Computed values

compound & space group & functional & result \\
\hline
Mn3Nb6O11 & P-3m1 & r2SCAN+U & electron mass (in the ab plane) 1.5 m_e; electron mass (along c) 1.7 m_e \\
potassium nitrite (KNO2) & Cm & r2SCAN meta-GGA & electron mass (at 11° from a) 6.3 m_e; electron mass (along b) 8.4 m_e; electron mass (at 11° from the normal to the ab plane) 46 m_e \\
La4N2TeSe2 & C2/m & r2SCAN+rVV10 & electron mass (along b) 0.33 m_e; electron mass (at 9° from c) 0.93 m_e; electron mass (at 9° from the normal to the bc plane) 4.9 m_e \\
Rb3Ag2Cl5 & Immm & r2SCAN+rVV10 & electron mass (along b) 0.45 m_e; electron mass (along a) 0.46 m_e; electron mass (along c) 0.60 m_e \\
C7H4CuN4O3 & P-1 & r2SCAN+rVV10 & electron mass (at 5° from a) 42 m_e \\
RbCeMnS3 & Cmcm & r2SCAN+rVV10 & electron mass (along c) 1.8 m_e; electron mass (along a) 25 m_e; electron mass (along b) 46 m_e \\
strontium dioxide (SrO2) & C2/c & r2SCAN meta-GGA & electron mass (at 22° from c) 0.44 m_e; electron mass (at 22° from the normal to the bc plane) 3.3 m_e; electron mass (along b) 4.0 m_e \\
Cs3GeTe3 & C2/c & r2SCAN+rVV10 & electron mass (at 12° from [101]) 0.45 m_e; electron mass (at 17° from [10−1]) 0.88 m_e; electron mass (along b) 1.3 m_e \\
C4H12AuN & P4/nmm & r2SCAN+rVV10 & electron mass (in the ab plane) 1.2 m_e; electron mass (along c) 1.2 m_e \\
CuFeO3 & R-3 & r2SCAN+U & electron mass (in the ab plane) 2.7 m_e; electron mass (along c) 1.6 m_e \\
PmSm4N5 & I4 & r2SCAN meta-GGA & electron mass (in the ab plane) 0.11 m_e; electron mass (along c) 0.55 m_e \\
AgRh(SO4)2 & C2/m & r2SCAN meta-GGA & electron mass (along b) 0.78 m_e; electron mass (at 25° from a) 4.5 m_e; electron mass (at 25° from the normal to the ab plane) 26 m_e \\